DFT results

According to optB86b-vdW, Fe3Co2Ni3 in P3m1, #156 has a density of states within about 0.4 eV of the Fermi level of 1.333 states/eV per atom, a spin polarisation near the Fermi level of -22.08 % and a largest spin moment on one atom of 2.308 μB. At the SOGGA level, Pd3Sn in I4/mmm, #139 shows a computed band gap of 0.00 eV. According to DFT (r2SCAN), the neutral Zr self-interstitial in YZrP2 in R-3m, #166 (28-atom host supercell) has a largest shift of a host atom of 1.162 Å. At the hybrid DFT (HSE06) level, the Sc4NbCo5 (110) surface in P4/mmm, #123 (slab thickness = 8.7 Å) shows a computed band gap of 0.00 eV. At the vdW-DF3-opt2 level, the BiAsS3 (010) surface in Pnma, #62 (slab thickness = 7.5 Å) shows an electron affinity of 4.29 eV. According to DD-r2SCANH, Sr3CaZr4O12 in Pm, #6 has a median energy of the optical transitions of 11.07 eV. At the DFT (PBEsol) level, a neutral In vacancy (next to 1 P and 3 Sb) in In2Al4PSb5 in P1 (24-atom cell, from the pure elements) (remark: doubtful) shows a defect formation energy of 2.35 eV. According to vdW-DF3-opt1, a neutral Al-site vacancy (2-fold site) in BaPd2Al9 in P6/mmm, #191 (24-atom supercell, referenced to the pure elements) (remark: doubtful: it includes the strain energy of another functional's geometry) has a defect formation energy of 0.28 eV. According to DFT (PBEsol), a neutral B interstitial in La8Si5As in I-4 (28-atom cell) has a density of states within about 0.4 eV of the Fermi level of 0.669 states/eV per atom. At the DFT (r2SCAN) level, ScInS2 in P63/mmc, #194 shows a mean electron mass of 0.41 m_e. According to r2SCAN+SOC, the (11-20) surface of LaPtPdIn in P-6m2 (11.5 Å film) (remark: doubtful) has a density of states within about 0.2 eV of the Fermi level of 0.483 states/eV per atom. According to WC, the TiAgAl2 (100) surface in I-4m2, #119 (slab thickness = 5.8 Å) has a density of states within about 0.2 eV of the Fermi level of 0.978 states/eV per atom. At the TASK level, PdPtSn2S8 in P-1, #2 shows a hole mass (harmonic mean over directions) of 0.712 m_e. At the DFT (PBEsol) level, a (11-20)-oriented slab of CdInSbSe (~9 Å thick, indexed on the ordered crystal's axes) shows an electron affinity of 4.00 eV. According to SG4, a Ge dopant on a Sn site in TiV5Sn2 in P-4m2, #115 (site fraction 1/8) has a density of states within about 0.4 eV of the Fermi level of 1.370 states/eV per atom. According to DFT (r2SCAN), a Co dopant on a Ni site (site 1 of 2) in cesium nickel fluoride in R3m, #160 (site fraction 1/6) has a net spin moment of the cell of 5 μB and a largest spin moment on one atom of 2.670 μB. At the SCAN+rVV10 level, a Pb dopant on a Cu site in CuInSSe in I212121, #24 (site fraction 1/8) (remark: doubtful: it includes the strain energy of another functional's geometry) shows a substitution energy of 1.71 eV. According to hybrid DFT (HSE06), a (110) film of NbMo (about 9 Å thick, with Ta for the outermost Nb) has a density of states within about 0.2 eV of the Fermi level of 0.702 states/eV per atom. According to hybrid DFT (HSE06), the CaCo2Si2 (100) surface in I4/mmm, #139 (slab thickness = 9.6 Å) has a computed band gap of 0.00 eV. At the HISS level, Hf6In2N in P-3m1, #164 shows a density of states within about 0.2 eV of the Fermi level of 0.599 states/eV per atom. At the r2SCAN-L level, Y6P2As3Sb in C2/m, #12 (remark: doubtful: it includes the strain energy of another functional's geometry) shows an energy of formation of -1.66 eV/atom. According to DFT (r2SCAN), a neutral B-site vacancy in Mn2FeB2 in P4/mbm, #127 (40-atom supercell, referenced to the pure elements) has a defect formation energy of 1.85 eV. According to BEEF-vdW, the ZrTiPd (001) surface in P4/nmm, #129 (slab thickness = 10.5 Å) has a surface energy of 2.37 J/m2. At the DFT (r2SCAN) level, Zr6CoIn2 in P-62m, #189 shows a density of states within about 0.4 eV of the Fermi level of 1.061 states/eV per atom. According to DFT (r2SCAN), a Mn dopant on a Fe site in AgFeS2O8 in C2/m, #12 (site fraction 1/4) (remark: not the ground state) has a net spin moment of the cell of 19 μB and a largest spin moment on one atom of 4.076 μB. In the lab, undoped BeSe (F-43m) shows a band gap of 4.2 eV. At the DFT (PBEsol) level, an Au dopant on a Be site in zincblende beryllium selenide (site fraction 1/27) shows a computed widest gap near the Fermi level of 1.958 eV and a computed gap between filled and empty levels of 0.000 eV. According to hybrid DFT (HSE06), a Sn dopant on a Zn site (5-fold site) in Sr2PdZn3Ga4 in C222, #21 (site fraction 1/9) has a substitution energy of -0.09 eV. According to DFT (r2SCAN), the Ti3TaIn2 (10-10) surface in P-3m1, #164 (slab thickness = 12.1 Å) has a surface energy of 1.96 J/m2. According to hybrid DFT (HSE06), a Fe dopant on a Ni site (15-fold site) in Ni5B3 in Fmmm, #69 (site fraction 1/20) has a density of states within about 0.4 eV of the Fermi level of 0.309 states/eV per atom, a spin polarisation near the Fermi level of -2.33 %, a net spin moment of the cell of 2.849 μB and a largest spin moment on one atom of 2.801 μB. At the DFT (LDA) level, FeSi-type PtAl shows a density of states within about 0.4 eV of the Fermi level of 0.236 states/eV per atom. At the hybrid DFT (HSE06) level, the Ta6WMo5 (001) surface in Immm, #71 (slab thickness = 6.8 Å) (remark: doubtful: it includes the strain energy of another functional's geometry) shows a surface energy of 3.12 J/m2. According to HSE03, the strontium selenate (001) surface in I41/a, #88 (slab thickness = 6.1 Å) has an electron affinity of 2.71 eV.